Calculated properties

formula & symmetry & case & lab value & theory & remark & calculated E$_{gap}$ [eV] \\
\hline
Bi$_2$CaZn$_2$ (10$\bar{1}$1) surface & P$\bar{3}$m1 & 10.4 Å thick & - & DFT-PBEsol & - & 0.15 \\
Rh2Si & Pnma & (001) surface, 11.1 Å film & - & SCAN+rVV10 & - & 0.00 \\
Cu$_2$O (100) surface & P4$_3$2$_1$2 & 3.7 Å thick & bulk Cu2O (cuprite, Pn-3m): band gap = 2.0 eV & WC & doubtful: a label or description may not fit the structure that was computed & 0.18 \\
AlCo$_2$Zr (110) surface & Fm$\bar{3}$m & 6.4 Å thick & - & hybrid DFT (HSE06) & - & 0.00 \\